Formula; Symmetry; System; Theory; Shortest B-Al distance [Å]; Shortest B-Cu distance [Å]; Distance of B from the nearest ideal Al site [Å]; Length of B's hop [Å]
copper dialuminide; I4/mcm; B diffusing interstitially, at the highest saddle for diffusion in three dimensions, B next to 2 Al and 2 Cu; DFT-r2SCAN; 2.03; 2.06; 1.43; 2.15